Within HSE06+D3, As2O3 (space group Pnn2) is found to have a formation energy of -1.18 eV/atom. Experiment gives As2O3 (porcelain-like) a formation enthalpy of -156.4 kcal/mol (from crystalline arsenic).